Simulation summary

Task: estimate the DFT (PBEsol) result for the indium gallium aluminum nitride In2Ga3AlN6 in Cm, #8.
Answer: volume 12.5 Å³/atom

Task: estimate the MACE-MPA-0 (machine-learned potential) result for the barium scandium niobium oxide Ba2ScNbO6 in P4/mmm, #123.
Answer: volume 14.6 Å³/atom

Task: estimate the AM05 result for the titanium cobalt nickel silicide TiCoNiSi6 in P3m1, #156 (+2% uniaxial strain along [1-100]).
Answer: volume 14.0 Å³/atom

Task: estimate the DFT (PBE) result for the scandium aluminum oxide ScAl3O6 in R3, #146.
Answer: mean electron effective mass 2.59 m_e

Q: What does SevenNet-0 (machine-learned potential) give for the scandium gallium nitride ScGaN2 in P-4m2, #115?
A: The formation energy is -1.03 eV/atom.

Task: estimate the DFT (PBE) result for the zirconium vanadium silicide ZrVSi in P4/nmm, #129 (+1.5% shear strain between [001] and [100]).
Answer: mean distance to the nearest neighbour 2.606 Å, shortest distance from V to its first shell of neighbours 2.546 Å and longest distance from V to its first shell of neighbours 2.612 Å

Q: What does DFT (PBE) give for antifluorite Na2Se (+2% uniaxial strain along [001]) (remark: without LO-TO splitting)?
A: The highest zone-center phonon frequency is 179 cm-1.

Task: estimate the DFT (r2SCAN) result for B20 RuSi (+0.75% biaxial strain in the (001) plane).
Answer: volume 13.1 Å³/atom